According to optB88-vdW//r²SCAN+rVV10, the reaction O-H* + HfCl4 → O-HfCl3* + HCl at a full inhibitor layer of ethanol (bound by EtOH + OH* → C2H5O* + H2O; 5.9 per nm²), less one molecule per cell, on amorphous HfO₂ with 6.7 OH/nm² (1.19 nm² cell) (remark: not checked against measurements; one patch of a glass that a learned potential made) has a transition-state energy (relative to the separated reactants) of 0.34 eV, an activation barrier (from the adsorbed state) of 1.12 eV, a shift of the transition-state energy by the inhibitor (inhibited less uninhibited surface, each at its best site) of 1.83 eV, a reaction energy (from the separated reactants to the adsorbed products) of 0.31 eV and a reaction energy (from the separated reactants to the separated products) of 0.51 eV.

At the ωB97M-V//r²SCAN+rVV10 level, the reaction O-H* + HfCl4 → O-HfCl3* + HCl at a full inhibitor layer of CF3COOH (bound by CF3COOH + OH* → C2O2F3* + H2O; 3.4 per nm²), less one molecule per cell, on amorphous SiO₂ with 4.1 OH/nm² (1.45 nm² cell) (remark: not checked against measurements; one patch of a glass that a learned potential made; the slab has a lower form) shows a transition-state energy (relative to the separated reactants) of -0.37 eV, an activation barrier (from the adsorbed state) of 0.68 eV, a shift of the transition-state energy by the inhibitor (inhibited less uninhibited surface, each at its best site) of 0.35 eV, a reaction energy (from the separated reactants to the adsorbed products) of -0.55 eV and a reaction energy (from the separated reactants to the separated products) of -0.52 eV.

At the optB88-vdW//r²SCAN+rVV10 level, the reaction MoO2Cl2 → MoO2Cl* + Cl* at a full inhibitor layer of acetic acid (bound by AcOH → C2H3O2* + ½ H2; 6.7 per nm²) on bare Cu(111) (1.48 nm² cell) (remark: not checked against measurements; from a constrained structure, not a true saddle; the inhibitors move aside, over an unknown barrier; the top may be a constrained point on the way into the layer) shows a transition-state energy (relative to the separated reactants) of 0.02 eV and a shift of the transition-state energy by the inhibitor (inhibited less uninhibited surface, each at its best site) of 0.81 eV.

At the r²SCAN+rVV10 level, the reaction Si-O + HBr → Si-Br + H-O of one molecule with one Si-O bond in Si₂N₂O glass (lowest found in a search over such bonds) (remark: barely checked against measurements; a learned potential made the glass; probably about 0.2 eV too low, to judge by coupled cluster on molecules; the attacked bond doesn't fully break) shows a transition-state energy (relative to the free gas and the empty glass) of 0.47 eV.

At the optB88-vdW//r²SCAN+rVV10 level, the reaction FC6H4NH2 → C6H5FN* + H* (by N-H scission, opening one of the surface's Si-N bonds) on a-Si₃N₄ with an areal density of 4.3 per nm² for NH₂ and 4.3 per nm² for NH (1.16 nm² cell) (remark: r2SCAN+rVV10 missed its lab check on barriers; a lower path may exist; its edge-sharing tetrahedra may be unusually reactive; one patch of a glass that a learned potential made; the slab has a lower form) shows a transition-state energy (relative to the separated reactants) of 0.59 eV.

According to r²SCAN+rVV10, the reaction O-H* + HfCl4 → O-HfCl3* + HCl at a full inhibitor layer of bis(dimethylamino)dimethylsilane (bound by SiMe2(NMe2)2 + H* → SiC4H12N* + C2H7N; 1.8 per nm²), less one molecule per cell, on amorphous Al₂O₃ with 7.2 OH/nm² (1.11 nm² cell) (remark: not checked against measurements; one patch of a glass that a learned potential made; the slab has a lower form) has a transition-state energy (relative to the separated reactants) of -1.67 eV, an activation barrier (from the adsorbed state) of 1.00 eV, a shift of the transition-state energy by the inhibitor (inhibited less uninhibited surface, each at its best site) of 0.02 eV, a reaction energy (from the separated reactants to the adsorbed products) of -1.77 eV and a reaction energy (from the separated reactants to the separated products) of -1.48 eV.

According to rev-vdW-DF2//r²SCAN+rVV10, the reaction SiH3(NiPr2) → SiH2(NiPr2)* + H* (SiH3(NiPr2) = (diisopropylamino)silane) at a full inhibitor layer of butanethiol (bound by BuSH → C4H9S* + ½ H2; 5.7 per nm²) on bare Ru(0001) slab (1.57 nm² cell) (remark: not checked against measurements; from a constrained structure, not a true saddle) has a transition-state energy (relative to the separated reactants) of 4.87 eV and an activation barrier (from the adsorbed state) of 5.20 eV.

According to optB88-vdW//r²SCAN+rVV10, the reaction Hf(NMe2)4 → Hf(NMe2)3* + NMe2* (Hf(NMe2)4 = tetrakis(dimethylamido)hafnium) at a full inhibitor layer of isopropanol (bound by iPrOH → C3H7O* + ½ H2; 4.0 per nm²) on bare W(110) slab (1.48 nm² cell) (remark: not checked against measurements; from a constrained structure, not a true saddle) has a transition-state energy (relative to the separated reactants) of 1.65 eV, an activation barrier (from the adsorbed state) of 2.54 eV and a shift of the transition-state energy by the inhibitor (inhibited less uninhibited surface, each at its best site) of 4.61 eV.

At the r²SCAN on r²SCAN+rVV10 geometries level, the reaction Si-CH3 + CH3OH → Si-OCH3 + CH4 of one molecule with one Si-CH3 bond in OSG (SiCOH) with two methyl groups per three Si atoms (modeled as Si₂₇C₁₈O₄₅H₅₄) (at one 1.83 Å bond picked as typical, with the attacked Si bonded to 3 O and 1 C, and the leaving C to 3 H and 1 Si at angles of 109°, 111° and 112° to the bond) (remark: barely checked against measurements; the glass is a bond-switching model; probably about 0.2 eV too low, to judge by coupled cluster on molecules) shows a transition-state energy (relative to the free gas and the empty glass) of 2.05 eV and an activation barrier (from the molecule's lowest state beside the bond) of 2.20 eV.

According to HSE06-D3(BJ)//r²SCAN+rVV10, the reaction [C6H6N]* + HfCl4 → Cl* + [C6H6N]HfCl3 at a full inhibitor layer of aniline (bound by aniline + OH* → C6H6N* + H2O; 4.2 per nm²) on Cu2O(100) with 5.6 bridging OH per nm² (a model of copper's native oxide) (1.43 nm² cell) (remark: not checked against measurements; from a constrained structure, not a true saddle) has a transition-state energy (relative to the separated reactants) of 0.99 eV and an activation barrier (from the adsorbed state) of 1.54 eV.

According to PBE0-D3(BJ) on r²SCAN+rVV10 geometries, the reaction Si-CH3 + H2O → Si-OH + CH4 of one molecule with one Si-CH3 bond in amorphous organosilicate dielectric (SiCOH) averaging 0.33 methyl groups per silicon atom (simulated as Si₃₀C₁₀O₅₅H₃₀) (at one 1.83 Å bond picked as typical, with the attacked Si bonded to O at 1.61, O at 1.63, O at 1.65 and C at 1.83 Å, and the leaving C to 3 H and 1 Si at angles of 110°, 111° and 112° to the bond) (remark: barely checked against measurements; the glass is a bond-switching model; probably about 0.2 eV too low, to judge by coupled cluster on molecules) has a transition-state energy (relative to the free gas and the empty glass) of 1.87 eV and an activation barrier (from the molecule's lowest state beside the bond) of 2.29 eV.

According to r²SCAN+rVV10, the etch step *InF4 + *O + HF(g) + HF(g) → *InF4-F + *O-H + HF(g) (HF splitting its H-F bond over InF4 and O, with a second HF as the proton's relay) on bixbyite-structure In₂O₃(111) fluorinated to 10.1 F per nm² (1.78 nm² cell) (remark: not checked against measurements; a barrierless path may exist; a higher saddle may lie on the way; the saddle covers only a later part of the step; the saddle may be that of another motion; the surface has many forms, and lower ones may exist) has a transition-state energy (relative to the separated reactants) of -1.57 eV.

According to optB88-vdW//r²SCAN+rVV10, the reaction Ru(tmm)(CO)3 → Ru(tmm)(CO)2* + CO* (Ru(tmm)(CO)3 = tricarbonyl(trimethylenemethane)ruthenium) at a full inhibitor layer of ethanol (bound by EtOH → C2H5O* + ½ H2; 6.7 per nm²) on bare TiN(100) surface (1.78 nm² cell) (remark: not checked against measurements) has a transition-state energy (relative to the separated reactants) of 1.84 eV, a shift of the transition-state energy by the inhibitor (inhibited less uninhibited surface, each at its best site) of 2.41 eV and a reaction energy (from the separated reactants to the adsorbed products) of 0.76 eV.

According to rev-vdW-DF2//r²SCAN+rVV10, the reaction [C4H9S]* + Ru(tmm)(CO)3 → [C4H9S]Ru(tmm)(CO)2* + CO (Ru(tmm)(CO)3 = tricarbonyl(trimethylenemethane)ruthenium) at a full inhibitor layer of butanethiol (bound by BuSH → C4H9S* + H*; 5.1 per nm²) on clean C54-TiSi₂(001) (1.57 nm² cell) (remark: not checked against measurements; a structure isn't fully relaxed; from a constrained structure, not a true saddle; the slab has a lower form) has a transition-state energy (relative to the separated reactants) of 4.40 eV and an activation barrier (from the adsorbed state) of 4.73 eV.

According to PBE0-D3(BJ) on r²SCAN+rVV10 geometries, the reaction Si-CH3 + H2 → Si-H + CH4 of one molecule with one Si-CH3 bond in hydrogenated amorphous silicon carbide (SiC:H) with 42% H (modelled as Si40C44H60) (at one 1.89 Å bond picked for a low transition state, with the attacked Si bonded to 3 C and 1 Si, and the leaving C to 3 H and 1 Si at angles of 107°, 107° and 119° to the bond) (remark: barely checked against measurements; the glass is a bond-switching model; other bonds change too; probably about 0.2 eV too low, to judge by coupled cluster on molecules) has a transition-state energy (relative to the free gas and the empty glass) of 2.62 eV and an activation barrier (from the molecule's lowest state beside the bond) of 2.38 eV.

According to PBE0-D3(BJ) on r²SCAN+rVV10 geometries, the reaction Si-CH3 + HF → Si-F + CH4 of one molecule with one Si-CH3 bond in a-SiCN:H with 39 at.% H (modeled as Si₃₆N₂₂C₂₈H₅₄) (at one 1.86 Å bond picked for a low transition state, with the attacked Si bonded to 2 N and 2 C, and the leaving C to 3 H and 1 Si at angles of 110°, 111° and 112° to the bond) (remark: barely checked against measurements; the glass is a bond-switching model; probably about 0.2 eV too low, to judge by coupled cluster on molecules) has a transition-state energy (relative to the free gas and the empty glass) of 1.25 eV and an activation barrier (from the molecule's lowest state beside the bond) of 1.50 eV.